First-principles data

With PBEsol on HSE06 geometries, we obtain for a vacancy–Nb defect pair (VO–NbHf) in baddeleyite-type hafnium dioxide (charge -3, spin 1, on the O site with 3 Hf at a mean 2.08 Å, about C1 symmetry, nucleus: Hf with 7 O at 2.04 to 2.26 Å, 3.85 Å from the atom with the most spin) (remark: hardly checked against measurements for such a metal; the ground state is unsure; the isotropic part lacks core polarization) an isotropic component of the ¹⁷⁷Hf hyperfine tensor of 6.34 MHz and a ¹⁷⁷Hf anisotropic hyperfine parameter b (A∥ = a + 2b) of 0.24 MHz.